Computed values

Within PET-OMat-S (machine-learned potential), ordered Al₀.₅Ga₀.₅P₀.₇₅As₀.₂₅ (Cm) is found to have an E_mix (ref. Ga₄P₃As and Al₄P₃As, both Cm) of 4.664 meV/atom.